At the r2SCAN on r2SCAN+rVV10 geometries level, an F atom (in F4Ta; bonded to Ta, and to Hf of the surface; F-Ta 2.13 Å, F-surface Hf 2.08 Å) of reacted TaF5 (split into F4Ta (on Hf and O) and F (on Hf)) on bare m-HfO₂(1̄11) surface (surface coverage 0.76 nm⁻²) (remark: other products may be lower) shows a Bader charge of F (ground state) of -0.71 e, a Bader charge of F (with the core hole, counting its charge) of 0.01 e and an adsorbate's gain of Bader electrons with the core hole (which overstates the charge transfer) of 0.25.